Simulation summary

## LaScC (#59)
GGA-PBEsol results
remark: without LO-TO splitting
highest zone-center phonon frequency: 442 cm⁻¹

## PtPd₂Ag₆ (#12)
EAM (force field) results
remark: without LO-TO splitting
highest zone-center phonon frequency: 189 cm⁻¹

## MgHfSb (#129)
GGA-PBEsol results
remark: without LO-TO splitting
highest zone-center phonon frequency: 252 cm⁻¹

## Hf₂ZrIn₃ (#65)
GGA-PBEsol results
remark: without LO-TO splitting
highest zone-center phonon frequency: 197 cm⁻¹

## Ge₂Te₂S (#36)
MACE-MPA-0 (machine-learned potential) results
remark: without LO-TO splitting
highest zone-center phonon frequency: 233 cm⁻¹

## AlHfNbO₆ (#102)
GGA-PBEsol results
remark: without LO-TO splitting
highest zone-center phonon frequency: 816 cm⁻¹

## NbMoN₂ (#194)
PET-MAD-S 1.6 (machine-learned potential) results
remark: without LO-TO splitting
highest zone-center phonon frequency: 632 cm⁻¹

## Sc2Ti2Sn2N (I4/mmm)
MACE-MPA-0 (machine-learned potential) results
remark: without LO-TO splitting
highest zone-center phonon frequency: 328 cm⁻¹

## MnHfF₆ (#148)
CHGNet 0.3.0 (machine-learned potential) results
remark: without LO-TO splitting
highest zone-center phonon frequency: 624 cm⁻¹

## AuCu₂In₄ (#12)
GGA-PBEsol results
remark: without LO-TO splitting
highest zone-center phonon frequency: 191 cm⁻¹

## CaLa2Ni4Ga2 (C2/m)
PET-OMat-S (machine-learned potential) results
remark: without LO-TO splitting
highest zone-center phonon frequency: 258 cm⁻¹

## Ag2In3 (C2/m)
GGA-PBEsol results
remark: without LO-TO splitting
highest zone-center phonon frequency: 137 cm⁻¹

## SrPt₂SnAs (#11)
PET-OMAD-S (machine-learned potential) results
remark: without LO-TO splitting
highest zone-center phonon frequency: 214 cm⁻¹

## Sr2MgBi2 (Cmc21)
PET-MAD-S 1.6 (machine-learned potential) results
remark: without LO-TO splitting
highest zone-center phonon frequency: 227 cm⁻¹

## Ni₂ZrGe₂ (#129)
PET-OMat-S (machine-learned potential) results
remark: without LO-TO splitting
highest zone-center phonon frequency: 320 cm⁻¹

## TiCrIrZn (F-43m)
r²SCAN results
remark: without LO-TO splitting
highest zone-center phonon frequency: 276 cm⁻¹

## Li2RaSnSe4 (I-42m)
GGA-PBEsol results
remark: without LO-TO splitting
highest zone-center phonon frequency: 300 cm⁻¹

## CsBeBr₃ (#36)
MACE-MPA-0 (machine-learned potential) results
remark: without LO-TO splitting
highest zone-center phonon frequency: 514 cm⁻¹

## tin sesquiselenide (#62)
SevenNet-l3i5 (machine-learned potential) results
remark: without LO-TO splitting
highest zone-center phonon frequency: 201 cm⁻¹

## W2RuNi (I4/mmm)
GGA-PBEsol results
remark: without LO-TO splitting
highest zone-center phonon frequency: 253 cm⁻¹

## RhPt2Sn4 (R-3m)
PET-OMAD-S (machine-learned potential) results
remark: without LO-TO splitting
highest zone-center phonon frequency: 202 cm⁻¹

## Ta₅Rh₄Pd (#123)
PET-OMat-S (machine-learned potential) results
remark: without LO-TO splitting
highest zone-center phonon frequency: 183 cm⁻¹

## WCoPt₂ (#139)
GGA-PBEsol results
remark: without LO-TO splitting
highest zone-center phonon frequency: 209 cm⁻¹

## ordered Zr₀.₆Ti₀.₄S₂ (#12)
rVV10 results
remark: without LO-TO splitting
highest zone-center phonon frequency: 350 cm⁻¹

## Pd₂Sn₃ (#194)
GGA-PBEsol results
remark: without LO-TO splitting
highest zone-center phonon frequency: 188 cm⁻¹

## Ra₂TeF₂ (#139)
GGA-PBEsol results
remark: without LO-TO splitting
highest zone-center phonon frequency: 234 cm⁻¹

## VP₂S₆ (#146)
PET-OMat-S+D3(BJ) (machine-learned potential) results
remark: without LO-TO splitting
highest zone-center phonon frequency: 544 cm⁻¹

## Fe2Ni5 (C2/m)
MACE-MPA-0 (machine-learned potential) results
remark: without LO-TO splitting
highest zone-center phonon frequency: 244 cm⁻¹

## CaIn₂Ge₂ (#164)
GGA-PBEsol results
remark: without LO-TO splitting
highest zone-center phonon frequency: 189 cm⁻¹

## Ru₅Pt₂ (#71)
GGA-PBEsol results
remark: without LO-TO splitting
highest zone-center phonon frequency: 220 cm⁻¹

## CaMg2Cu2 (C2/m)
GGA-PBEsol results
remark: without LO-TO splitting
highest zone-center phonon frequency: 253 cm⁻¹

## SrCu₂Sn (#194)
rev-vdW-DF2 results
remark: without LO-TO splitting
highest zone-center phonon frequency: 184 cm⁻¹